{"compound": "Li2 Nb1 O6 Ta1", "space_group": "R3, no. 146", "method": "HSE06 hybrid DFT", "computed least direct gap [eV]": 5.22, "computed band gap with spin-orbit coupling [eV]": 5.10, "density [g/cm³]": 6.06, "energy above competing phases [meV/atom]": 2}
{"compound": "Ba2 O6 Pb1 Ti1", "space_group": "Amm2, no. 38", "method": "HSE06 hybrid DFT", "computed least direct gap [eV]": 2.43}
{"compound": "wurtzite BeTe", "space_group": "P63mc", "method": "HSE06 hybrid DFT", "computed least direct gap [eV]": 3.53, "lab value": "BeTe (F-43m): smallest direct gap = 4.1 eV (298 K)"}
{"compound": "SrRu2H6", "space_group": "Fd-3m", "method": "HSE06 hybrid DFT", "computed least direct gap [eV]": 2.21, "density [g/cm³]": 6.14}
{"compound": "Ge2 Pb1 Sn1 Te4", "space_group": "Cm, no. 8", "method": "HSE06 hybrid DFT", "computed least direct gap [eV]": 0.79, "density [g/cm³]": 6.62}
{"compound": "As2 Li3 Na3", "space_group": "P-3m1, no. 164", "method": "HSE06 hybrid DFT", "computed least direct gap [eV]": 1.29}
{"compound": "Au1 O2 Y1", "space_group": "R-3m, no. 166", "method": "r2SCAN meta-GGA", "computed least direct gap [eV]": 3.02}
{"compound": "CsSmCdTe3", "space_group": "Cmcm", "method": "HSE06 hybrid DFT", "remark": "4f levels left out", "computed least direct gap [eV]": 2.23, "computed band gap with spin-orbit coupling [eV]": 1.92}
{"compound": "InSe", "space_group": "R3m", "method": "HSE06+D3", "computed least direct gap [eV]": 1.13, "density [g/cm³]": 5.72, "energy above competing phases [meV/atom]": 7, "lab value": "smallest direct gap = 1.35 eV (rhombohedral), density = 5.53 g/cm³ (rhombohedral)"}
{"compound": "Ag1 Al1 Be2 Mg1 Te5", "space_group": "C2, no. 5", "method": "r2SCAN+rVV10", "computed least direct gap [eV]": 2.30}
{"compound": "Al3 Cl1 K2 O12 Si3 Tl2", "space_group": "P23, no. 195", "method": "HSE06 hybrid DFT", "computed least direct gap [eV]": 5.52}
{"compound": "Hf2 K2 N3 O2 Y1", "space_group": "R-3m, no. 166", "method": "HSE06 hybrid DFT", "computed least direct gap [eV]": 3.61}